At the r2SCAN meta-GGA level, orthorhombic NiPt<sub>2</sub>Si<sub>6</sub> (space group Immm) shows a ΔH<sub>f</sub> of -0.39 eV/atom.

At the r²SCAN, against HSE06's band edges level, Ni on the Cu site (NiCu) in tetragonal LiCuBeSnS<sub>4</sub> (space group I-4) shows a donor transition level below the conduction band minimum of 1.63 eV, an acceptor level position above E<sub>v</sub> of 2.26 eV, a min(E<sub>T</sub> − E<sub>V</sub>, E<sub>C</sub> − E<sub>T</sub>) for the deepest defect level of 0.88 eV, an E<sub>peak</sub> of the acceptor emission of 1.42 eV and a classical capture barrier height in the configuration coordinate diagram of 2.32 eV.

According to r2SCAN meta-GGA, BaRu2Ga8 (space group Pbam) has a ΔH<sub>f</sub> of -0.41 eV/atom.

According to r2SCAN meta-GGA, trigonal RhAuPb<sub>2</sub> (space group P-3m1) has a ΔH<sub>f</sub> of -0.10 eV/atom.

According to HSE06 hybrid DFT, SnSe5 (space group C2/m) has a calculated direct gap E<sub>g</sub>^dir of 1.30 eV and a calculated energy gap including spin-orbit interaction of 0.77 eV.

According to r2SCAN meta-GGA, HfZr2N (space group Cmc21) has a calculated band-gap energy of 0.00 eV.

At the r²SCAN+rVV10 level, HfZr2S3 (space group P4/nmm) shows a volumetric mass density of 7.20 g/cc, an energy above the lowest-energy combination of other phases of 227 meV per atom, a cohesive energy E<sub>c</sub> of 6.27 eV/atom and a total DOS at the Fermi energy of 0.65 per eV per atom.

According to HSE06 hybrid DFT, tetragonal CsAl<sub>2</sub>SbTe<sub>2</sub> (space group P-4m2) has a calculated direct gap E<sub>g</sub>^dir of 1.74 eV and a calculated energy gap including spin-orbit interaction of 1.53 eV.

At the r²SCAN+rVV10 level, the (001) surface plane of orthorhombic CuZnTaTe<sub>4</sub> (space group I222) shows a specific surface energy of 0.16 J/m^2.

According to r2SCAN meta-GGA, orthorhombic SrZn<sub>2</sub> (space group Imma) has a net magnetic moment μ of 0.00 Bohr magnetons per atom.

According to r2SCAN meta-GGA, tetragonal Ti<sub>4</sub>N<sub>5</sub> (space group I4/m) (slab: large) (remark: −0.74 eV on another face) has a r2SCAN E<sub>ad</sub>(OH) of -0.52 eV.

According to r2SCAN meta-GGA, monoclinic Ra<sub>4</sub>Bi<sub>2</sub>RhIrO<sub>10</sub> (space group C2) has a shear modulus of elasticity of 39 GPa and an E-modulus of 102 GPa.

At the r²SCAN+rVV10 level, hexagonal Ti<sub>2</sub>PTe<sub>2</sub> (space group P6<sub>3</sub>/mmc) shows a volumetric mass density of 5.71 g/cc, an energy above the lowest-energy combination of other phases of 58 meV per atom, a cohesive energy E<sub>c</sub> of 4.66 eV/atom and a total DOS at the Fermi energy of 0.49 per eV per atom.

According to r2SCAN meta-GGA, the (0001) surface plane of hexagonal KW<sub>19</sub>N<sub>30</sub> (space group P-62m) has a workfunction of 2.64 eV.

At the r²SCAN+rVV10 level, monoclinic Lu<sub>2</sub>Bi<sub>2</sub>In<sub>2</sub>S<sub>9</sub> (space group P2<sub>1</sub>/m) shows a net magnetic moment μ of 0.00 Bohr magnetons per atom.

According to DFT (PBEsol), the (100) surface of LiAsO3 (space group C2/m) has an ionization potential of 7.34 eV.

At the r2SCAN meta-GGA level, the (311) surface plane of cubic Ti<sub>3</sub>Ni<sub>20</sub>B<sub>6</sub> (space group Fm-3m) (NM calculation) shows a specific surface energy of 2.73 J/m^2.

According to r2SCAN meta-GGA, the (10-13) surface plane of hexagonal molybdenum mononitride (space group P6<sub>3</sub>/mmc) has a specific surface energy of 2.21 J/m^2.

At the r²SCAN+rVV10 level, orthorhombic Zn<sub>4</sub>Sb<sub>2</sub>Te<sub>3</sub> (space group P222<sub>1</sub>) shows a volumetric mass density of 5.53 g/cc, an energy above the lowest-energy combination of other phases of 48 meV per atom and a cohesive energy E<sub>c</sub> of 2.53 eV/atom.

At the HSE06, of the electrons alone, at long wavelengths level, Sr2ScTaSi2O10 (space group P-1, no. 2) shows an optical birefringence of 0.086 and a refraction index of 1.815.

According to r2SCAN meta-GGA, the (0001) surface plane of trigonal Gd<sub>3</sub>O<sub>4</sub> (space group P-3m1) has a specific surface energy of 0.77 J/m^2.

According to r²SCAN+rVV10, monoclinic Ca<sub>3</sub>Mn<sub>2</sub>(CN<sub>2</sub>)<sub>5</sub> (space group C2/m) has a ΔH<sub>f</sub> of -0.76 eV/atom.

According to BEEF-vdW, hexagonal Sc<sub>3</sub>B<sub>4</sub>Cl (space group P-6m2) (compare: mixture) has an E<sub>f</sub> (BEEF-vdW) of -1.008 eV/atom, a formation energy uncertainty from the BEEF-vdW ensemble of 0.075 eV/atom, a spread in the energy relative to the mixture of competing phases of 29 meV per atom and an ensemble probability of stability against decomposition into its competing phases of 11 %.

According to DFT (PBEsol), Fe8SnSe18 (space group C2/c) has a volumetric mass density of 7.24 g/cc.